Computed values

DFT-r2SCAN gives an In atom (bonded to 5 O; 3.75 Å from the defect) at an O vacancy holding one H (charge +1; as H on metal; the missing O was bonded to 4 In; nearest metals In at 2.0 Å, In at 2.2 Å, In at 2.2 Å, In at 2.3 Å and Ga at 3.3 Å) in amorphous In-Ga-Zn oxide (In:Ga:Zn = 3:2:1) (remark: such values missed their lab check, which had only other elements; a learned potential made the glass) a C_Q (e²qQ/h) of ¹¹⁵In of 253 MHz and a ηQ of 0.70. HSE06 on r2SCAN geometries predicts that an In atom (bonded to 6 O at 2.12 to 2.26 Å) in amorphous In-Ga mixed oxide with a molar In-to-Ga ratio of 1:5 (undefected host, quenched structure no. 7) (remark: such values missed their lab check, which had only other elements; a learned potential made the glass) has a C_Q (e²qQ/h) of ¹¹⁵In of -140 MHz. LAK on r2SCAN geometries gives an In atom (bonded to 5 O; 3.87 Å from the defect) at interstitial H (charge +1; as a hydroxyl; nearest metals Ga at 2.4 Å, Zn at 2.4 Å, Ga at 2.9 Å, Zn at 3.0 Å and In at 3.3 Å) in amorphous In-Ga-Zn oxide (In:Ga:Zn = 2:1:2) (remark: such values missed their lab check, which had only other elements; a learned potential made the glass) a C_Q (e²qQ/h) of ¹¹⁵In of 211 MHz. DFT-r2SCAN gives an In atom (bonded to 4 O at 2.02 to 2.13 Å) in In₂O₃ in the amorphous phase (undefected host, quenched structure no. 6) (remark: such values missed their lab check, which had only other elements; a learned potential made the glass) a C_Q (e²qQ/h) of ¹¹⁵In of 176 MHz and a ηQ of 0.55. DFT-r2SCAN gives an In atom (bonded to 6 O; 3.98 Å from the defect) at an O vacancy with one H 3.6 Å away (charge -1; as H on metal; the missing O was bonded to 1 Ga and 3 Zn; the metals nearest to the vacant site are Zn at 1.2 Å, Ga at 1.6 Å, Zn at 2.4 Å, Ga at 3.0 Å and Ga at 3.5 Å) in amorphous phase of In-Ga-Zn-O with 1:3:2 cation stoichiometry (remark: such values missed their lab check, which had only other elements; a learned potential made the glass; metals trap two of the electrons, and in HSE06 such forms are almost never as stable as charge +1) a C_Q (e²qQ/h) of ¹¹⁵In of -343 MHz and a ηQ of 0.49. LAK on r2SCAN geometries predicts that an In atom (bonded to 6 O; to 5 O without the defect; 2.71 Å from the defect) at interstitial H (charge -1; as a hydroxyl; nearest metals In at 2.5 Å, In at 2.6 Å, In at 2.7 Å, In at 2.7 Å and In at 3.0 Å) in amorphous phase of In-Ga-Zn-O with 10:1:1 cation stoichiometry (remark: such values missed their lab check, which had only other elements; a learned potential made the glass; it may ionize in a larger cell; metals trap two of the electrons, and in HSE06 such forms are almost never as stable as charge +1; includes a lasting rearrangement of the glass) has a C_Q (e²qQ/h) of ¹¹⁵In of 170 MHz. HSE06 on r2SCAN geometries predicts that an In atom (bonded to 5 O; 3.63 Å from the defect) at an O vacancy holding one H (charge +1; as H on metal; the missing O was bonded to 4 In; nearest metals In at 2.1 Å, In at 2.3 Å, In at 2.5 Å, In at 2.6 Å and Ga at 3.3 Å) in amorphous In-Ga-Zn oxide (In:Ga:Zn = 4:1:1) (remark: such values missed their lab check, which had only other elements; a learned potential made the glass; the sign means little, as η is near 1) has a C_Q (e²qQ/h) of ¹¹⁵In of 214 MHz. HSE06 on r2SCAN geometries predicts that an In atom (bonded to 5 O; 3.57 Å from the defect) at an O vacancy holding one H (charge +1; as H on metal; the missing O was bonded to 2 In and 2 Zn; nearest metals Zn at 2.0 Å, In at 2.1 Å, Zn at 2.1 Å, In at 2.5 Å and Zn at 2.9 Å) in amorphous In-Zn mixed oxide with a molar In-to-Zn ratio of 1:2 (remark: such values missed their lab check, which had only other elements; a learned potential made the glass) has a C_Q (e²qQ/h) of ¹¹⁵In of -197 MHz. HSE06 on r2SCAN geometries gives an In atom (bonded to 6 O at 2.15 to 2.28 Å) in amorphous phase of In-Ga-Zn-O with 1:3:6 cation stoichiometry (undefected host, quenched structure no. 5) (remark: such values missed their lab check, which had only other elements; a learned potential made the glass) a C_Q (e²qQ/h) of ¹¹⁵In of 122 MHz. DFT-r2SCAN predicts that an In atom (bonded to 6 O; 3.89 Å from the defect) at an O vacancy with one H 4.3 Å away (charge -1; as H on metal; the missing O was bonded to 2 In and 1 Ga; the metals nearest to the vacant site are In at 1.8 Å, In at 2.0 Å, In at 2.2 Å, In at 2.3 Å and In at 3.8 Å) in amorphous In-Ga mixed oxide with a molar In-to-Ga ratio of 2:1 (remark: such values missed their lab check, which had only other elements; a learned potential made the glass; it may ionize in a larger cell; metals trap two of the electrons, and in HSE06 such forms are almost never as stable as charge +1) has a C_Q (e²qQ/h) of ¹¹⁵In of -176 MHz and a ηQ of 0.49. HSE06 on r2SCAN geometries gives an In atom (bonded to 5 O; 3.73 Å from the defect) at an O vacancy holding one H (charge -1; as H on metal; the missing O was bonded to 3 In and 1 Zn; nearest metals Zn at 2.1 Å, In at 2.3 Å, In at 2.5 Å, In at 2.5 Å and In at 2.8 Å) in amorphous InGaZnO4 of low density (5.53 g/cm³) (remark: such values missed their lab check, which had only other elements; a learned potential made the glass; it may ionize in a larger cell; metals trap two of the electrons, and in HSE06 such forms are almost never as stable as charge +1) a C_Q (e²qQ/h) of ¹¹⁵In of 123 MHz. HSE06 on r2SCAN geometries gives an In atom (bonded to 6 O; 2.98 Å from the defect) at interstitial H (charge +1; as a hydroxyl; nearest metals Ga at 2.3 Å, Ga at 2.6 Å, In at 2.6 Å, In at 3.0 Å and Ga at 3.0 Å) in amorphous phase of In-Ga-Zn-O with 2:3:1 cation stoichiometry (remark: such values missed their lab check, which had only other elements; a learned potential made the glass) a C_Q (e²qQ/h) of ¹¹⁵In of -325 MHz.